According to HSE06, Mg on Al's site next to a vacancy of N in wurtzite AlN [P63mc] (charge +1, spin 1/2, about Cs symmetry, nucleus: N with 4 Al at 1.84 to 1.92 Å, 1.84 Å from the atom with the most spin, mean of 2 alike) has a ¹⁴N HFC principal value Aii (lowest in magnitude) of 3.34 MHz, a nitrogen-14 hyperfine interaction tensor eigenvalue with the middle absolute value of 3.37 MHz, an A(¹⁴N) principal value (largest in magnitude) of 7.16 MHz and a core polarisation term of the ¹⁴N isotropic HFCC of -1.09 MHz.

At the PBEsol level, Ti diffusion along the Σ7 (21-30)[0001] symmetric tilt grain boundary in hcp Ru (remark: the same calculation in r2SCAN missed its lab check) shows an E(substitutional Ti) − E(most stable Ti state there) of 0.00 eV, an excess energy of the Ti_Ru–V_Ru defect complex over the most favorable Ti state there of 1.46 eV and an energy of the Ti interstitial/interstitialcy relative to the lowest-energy Ti configuration there of 1.25 eV.

According to r²SCAN+rVV10, the removal of one surface atom as Mo(g) on (211)-oriented molybdenum with a clean surface (A = 0.97 nm² per surface cell) (remark: not checked against measurements; an upper bound; its electronic state is in doubt; r2SCAN+rVV10's magnetism here may be an artefact) has an E_removal (easiest site found, any ligands from the surface) of 7.00 eV.

At the PBEsol (partly with r²SCAN force constants) + T-matrix level, Ti on Si's site in beta-Si3N4 [P63/m] (neutral) (remark: not checked against measurements; this method makes the pure crystal's conductivity far too high) shows a f_res,min from the phonon scattering phase shifts, sharp or broad resonance of 5.1 THz.

At the rev-vdW-DF2//r²SCAN+rVV10 level, the reaction B(CH3)3(g) → B(CH3)2* + CH3* (dissociative adsorption) at two neighbouring top atoms (bare C and bare C) on diamond (111) face with all other surface sites capped by H atoms (lateral cell area of 0.88 nm²) (remark: not checked against measurements; a structure isn't fully relaxed; its electronic state is in doubt) shows a reactant adsorption energy (negative if bound) of -0.74 eV and a reaction energy with the separated reactants as the zero of energy, to the product of -2.46 eV.

According to r²SCAN with a full core hole, an O atom (neighbours Ga at 1.87 Å (which has 5 O), Zn at 1.97 Å (4 O), In at 2.11 Å (6 O); 3.07 Å from the defect) at an O vacancy (charge 0; the missing O was bonded to 1 In, 1 Ga and 1 Zn; nearest metals In at 1.4 Å, Zn at 1.9 Å, Zn at 2.7 Å, Ga at 3.1 Å and In at 3.4 Å) in amorphous In-Ga-Zn oxide (In:Ga:Zn = 4:2:3) (1 eV broadening, energy scale calibrated to ZnO's measured peak) (remark: such values missed their lab check; a learned potential made the glass) has an O K-edge onset energy (σ = 0.25 Mb) of 531.62 eV, an O K-edge XAS intensity-weighted average energy (IWAE, 528–548 eV) of 538.97 eV, an O K-edge XAS peak position (1st of 3 peaks) of 533.6 eV, an O K-edge absorption peak energy (2nd of 3 peaks) of 540.9 eV and an O K-edge XANES peak position (peak 3 of 3) of 543.0 eV.

According to r²SCAN+rVV10, a single Ga adatom on Si(100)-(2×1), with one Cl on each dimer atom (remark: may depend on the cell and k-mesh) has a d(ad–Cl), shortest, most stable site of 2.90 Å, a height h at the preferred adsorption site, above the top atom of the clean surface of -0.88 Å, a Bader charge at the preferred adsorption site of 0.70 e and an abs(μ_spin) on the adatom (Hirshfeld, lowest site) of 0.00 Bohr magnetons.

At the HSE06 level, interstitial indium (Inᵢ) diffusion in cubic scandium oxide (path: the lowest for long-range travel, charge +3) (remark: a rival form or path lies close; not checked against measurements) shows a migration volume ΔVm = ∂Em/∂P of 7.6 Å³, a dE_m/dε for in-plane biaxial strain, (001) plane (ε > 0 in tension, min. over orientations) of -128 meV/%, a biaxial strain sensitivity of the activation energy for migration, (001) plane, tension positive, signed maximum over orientations of -67 meV/%, a minimum strain derivative of the migration barrier over orientations, uniaxial stress along [110] (tensile strain positive) of -72 meV/% and an upper limit over orientations of the slope of hopping barrier versus tensile strain, uniaxial loading along [110] of -7 meV/%.

According to HSE06 on r²SCAN geometries, an O atom (bonded to 3 In and 1 Zn at 1.95 to 2.32 Å) in amorphous InZnO_x (In/Zn = 1/1) (no defects, quench #5) (remark: such values missed their lab check; a learned potential made the glass) has an electric quadrupole coupling constant C_Q of the O-17 nucleus of 3.16 MHz.

According to r2SCAN, dissolved Cd in Cu [Fm-3m] (remark: this method missed its lab check on differences between solutes) has an activation energy for vacancy-mediated diffusion at equilibrium, referenced to the most stable site of 1.71 eV.

At the harmonic transition-state theory on optB88-vdW//rev-vdW-DF2 level, bond scission SiH₃N(CH₃)₂* → SiH₂N(CH₃)₂* + H* on Ru/Si-terminated CsCl-structure RuSi(110) bearing 2.1 coadsorbed trimethylenemethane per nm² (0.97 nm² cell, tmm: trimethylenemethane) (remark: the same calculation in rev-vdW-DF2 missed its lab check on clean surfaces' barriers; an adsorbed state may be short-lived; it may split as it lands; may be too fast, as any rise to the separated fragments isn't counted) shows a log10(kf/s⁻¹) at 200 °C of 10.5, a log10(kf/s⁻¹) at 300 °C of 11.1 and a log10(kf/s⁻¹) at 400 °C of 11.4.

According to harmonic transition-state theory on RPBE//rev-vdW-DF2, the reaction Ni(CO)4* → Ni(CO)3* + CO* on Ni/Si-terminated NiSi(111) precovered with 6.9 CO per nm² (1.16 nm² cell) (remark: the surface itself rearranges; the layer rearranges into a higher form than its reference, and a lower one may exist; may be too fast, as any rise to the separated fragments isn't counted; the reactant is unbound in this method, so this means little) has a log10(kf/s⁻¹) at 200 °C of -6.7, a log10(kf/s⁻¹) at 300 °C of -3.9 and a log10(kf/s⁻¹) at 400 °C of -1.9.